{"formula": "C8H6Br4", "sg": "P-1", "xc": "r2SCAN+rVV10 shifted to the HSE06 gap", "static index of refraction (electronic only)": 1.87, "ε∞": 3.51, "n(589 nm)": 1.93, "birefringence Δn at long wavelengths": 0.330, "birefringence at a wavelength of 589 nm": 0.386, "Vd": 20}